Calculated properties

InGa2N3 (indium gallium nitride) (Cmc2_1) | DD-RSH-CAM with spin-orbit coupling | calculated band gap Eg 2.42 eV
intermetallic Ta4Ir5 (Immm) | r2SCAN | shear modulus 143 GPa | Young's modulus E 369 GPa
chalcopyrite cadmium tin arsenide | r2SCAN+rVV10 | atomic volume 28.0 Å³/atom
NaNi(SO4)F (1 0 0) (C2/c) | r2SCAN+U | specific surface energy 0.36 J/m²
CsMo6Se7 (cesium molybdenum selenide) (R-3) | r2SCAN | atomic volume 24.6 Å³/atom
L21 Co2FeAl | r2SCAN+DMFT at 600 K with a fixed double counting | relative change in resistivity for a tenfold reduction in the assumed scattering rate 6 % | S²σ (paramagnetic, DMFT, T = 600 K) 2.8 μW/(cm K²) | paramagnetic DMFT electronic thermal conductivity at 600 K 8.8 W m-1 K-1
Zn2NiTa2O8 (zinc nickel tantalum oxide) (C2/c) | r2SCAN with independent particles and HSE06's gap, at 589 nm | refractive-index anisotropy Δn at 589 nm (when below the direct energy gap) 0.030 | real part of the refractive index at 589 nm (provided the direct gap exceeds the photon energy) 2.05
Tl2HfTe3 (P21/m) | r2SCAN | E_form -0.69 eV per atom